Simulation summary

With r2SCAN+rVV10, we obtain for a T-phase (P42/nmc) HfO₂ (101) film with 6 layers of metal ions and vacuum on both sides (H₂O adsorbed on both surfaces at 2 per 45 Å² each, indexed to lattice parameters 3.6, 3.6 and 5.2 Å) (remark: not checked against measurements; sensitive to the arrangement of H) a mean cation Bader charge in cation layer 1 (counted from the face with the higher vacuum level) of 2.66 e, a mean cation Bader charge in cation layer 2 (counted from the face with the higher vacuum level) of 2.67 e, a mean cation Bader charge in cation layer 3 (counted from the face with the higher vacuum level) of 2.67 e, a mean cation Bader charge in cation layer 4 (counted from the face with the higher vacuum level) of 2.67 e, a mean cation Bader charge in cation layer 5 (counted from the face with the higher vacuum level) of 2.67 e and a mean cation Bader charge in cation layer 6 (counted from the face with the higher vacuum level) of 2.66 e. With r2SCAN+rVV10, we obtain for an unsupported 6-cation-layer ZrO₂ (100) slab cleaved from the centrosymmetric orthorhombic Pbcn phase (H₂O adsorbed on both surfaces at 1 per 29 Å² each, indexed to lattice parameters 5.0, 5.6 and 5.2 Å) (remark: not checked against measurements; the Pbcn crystal isn't quite a minimum) a mean cation Bader charge in cation layer 1 (counted from the surface, mean of both faces) of 2.64 e, a mean cation Bader charge in cation layer 2 (counted from the surface, mean of both faces) of 2.67 e and a mean cation Bader charge in cation layer 3 (counted from the surface, mean of both faces) of 2.68 e.